DFT results

Formula, Case, Functional, Remark, Molecular adsorption energy (negative if bound) [eV]
adsorbate-free amorphous HfO₂, "methoxo(methyl)bis(methylcyclopentadienyl)hafnium adsorbed, lateral cell area: 1.19 nm²", HSE06-D3(BJ)//r²SCAN+rVV10, not checked against measurements; crowded by its periodic images; one patch of a glass that a learned potential made; the adsorbed molecule has a nearly broken bond, -3.06
clean Cu(111) surface, "dicarbonyl(cyclopentadienyl)cobalt adsorbed on a full inhibitor layer of aniline (bound by aniline → C6H6N* + ½ H2; 5.4 per nm²), lateral cell area: 1.48 nm²", optB88-vdW//r²SCAN+rVV10, not checked against measurements, -0.53
α-cristobalite SiO2(101) with 4.9 OCH3 per nm², "tricarbonyl(trimethylenemethane)ruthenium adsorbed, 1.63 nm² cell", rev-vdW-DF2//r²SCAN+rVV10, not checked against measurements, -0.42
"Ru(0001), with a full layer of H in fcc hollows", "tricarbonyl(2,3-dimethylbutadiene)ruthenium adsorbed, 1.01 nm² cell", rev-vdW-DF2//r²SCAN+rVV10, not checked against measurements, -0.55